Simulation summary

## triclinic SnZnY₂ (P1̄), In at the Sn position, 1 in 8
DFT-r2SCAN results
density of states within about 0.4 eV of the Fermi level: 0.848 states/eV per atom

## FeF₂, (001)-oriented slab, about 10 Å thick, with Cl for the outermost F
HSE12s results
calculated band gap: 4.1 eV

## monoclinic Ti₆Zr₂Si₇Ge (Cm), neutral Si vacancy (site 4 of 5), 32-atom cell, from the pure elements
DFT-HSE06 results
remark: doubtful: it includes the strain energy of another functional's geometry
formation energy: 3.1 eV

## AuLa₂Ge, (110)-oriented slab, about 10 Å thick (on the ordered crystal's own axes), with Ce for the outermost La
DFT-PBEsol results
calculated band gap: 0.0 eV

## CsCl-type CoSc, Ir at the Co position, 1 in 16
DFT-PBEsol results
remark: doubtful
substitution energy: -1.3 eV

## hexagonal Ta₄CN₃ (112̄0) surface (P6̄m2), 5.9 Å film
DFT-HSE06 results
work function: 4.5 eV

## monoclinic Ag₁₅Pt₁₉Zn₂ (Cm), far pair
r²SCAN+SOC results
remark: doubtful: it includes the strain energy of another functional's geometry
interaction energy of the pair (negative for attraction): -0.186 eV

## monoclinic SnCl₂ (C2/m), neutral Cl vacancy (site 2 of 3), 27-atom cell
r²SCAN+rVV10 results
net spin moment of the cell: 1 μB
largest spin moment on one atom: 0.253 μB

## rhombohedral Pd₂Sc₃ (R3̄), Hf at the Sc position (10-fold site), 1 in 18
r²SCAN+SOC results
density of states within about 0.4 eV of the Fermi level: 1.009 states/eV per atom

## hexagonal KRbCs₄Sb₂ (P6̄m2), neutral antisite K on the Rb sublattice, 32-atom cell, from the pure elements
MACE-MPA-0 (machine-learned potential) results
formation energy: -0.1 eV

## V8W (I4/mmm)
r²SCAN+rVV10 results
density of states within about 0.4 eV of the Fermi level: 1.408 states/eV per atom

## triclinic AlGa₃P₄ (P1̄)
HSE12 results
calculated widest gap near the Fermi level: 1.563 eV
calculated gap between filled and empty levels: 1.563 eV

## rhombohedral CoFe₃Ta₂ (R3̄m), neutral antisite Co on the Fe sublattice, 24-atom cell, from the pure elements
DFT-HSE06 results
remark: doubtful: it includes the strain energy of another functional's geometry
formation energy: -0.2 eV

## hexagonal Pd₂IrLa₃Mg₃ (101̄0) surface (P6̄2m), 13.0 Å film
vdW-DF-C09 results
density of states within about 0.2 eV of the Fermi level: 0.754 states/eV per atom

## monoclinic HfCa₃Sr₃O₈ (C2/m)
DFT-PBEsol results
shear modulus (Hill average): 63.54 GPa
Young's modulus (Hill average): 157.3 GPa
highest zone-centre vibration of the computed cell: 591.9 cm⁻¹
energy of mixing from Sr6HfO8 and Ca6HfO8 in the Fm-3m structure: 29.02 meV/atom
Poisson's ratio (Hill average): 0.238
longitudinal speed of sound in a polycrystal: 6.167 km/s

## tetragonal CrK₂FrO₄ (I4̄2m), neutral Cr vacancy, 32-atom cell, from the pure elements
r²SCAN+rVV10 results
formation energy: 11.7 eV

## D019 WIr3 (P63/mmc), (0001) surface, 8.8 Å film
DFT-PBEsol results
work function: 5.4 eV

## orthorhombic Rh₂Mo (Cmcm), neutral Rh vacancy (next to 4 Mo and 8 Rh), 36-atom cell, Rh-rich
SevenNet-0 (machine-learned potential) results
formation energy: 2.3 eV

## orthorhombic AuTa₂ (Fmmm), Zr at the Ta position, 12.5% Zr
DFT-HSE06 results
density of states within about 0.4 eV of the Fermi level: 0.616 states/eV per atom

## monoclinic Ge₆Si₅C₃ (Cm), N at the C position (next to 4 Ge), 1 in 6
BEEF-vdW results
density of states within about 0.4 eV of the Fermi level: 0.104 states/eV per atom

## rhombohedral In₂Ni₂Mg₃ (R3̄m), neutral antisite Ni on the Mg sublattice (14-fold site), 28-atom cell, from the pure elements
DFT-r2SCAN results
formation energy: 0.4 eV

## orthorhombic SrO₂ (100) surface (Immm), 10.5 Å film
HLE17 results
calculated band gap: 2.7 eV

## hexagonal AlAu (P6̄m2), In at the Al position, 8.33% In
DFT-r2SCAN results
lattice constant a: 3.941 Å
lattice constant c: 2.815 Å
mean distance from the doped site to its 8 nearest neighbours: 2.813 Å
change in volume per atom: 1.655 %

## Ta2WSi2 (P4/mbm), neutral Ta-on-W antisite, 30-atom cell, from the pure elements
PET-OMAD-S (machine-learned potential) results
formation energy: -0.7 eV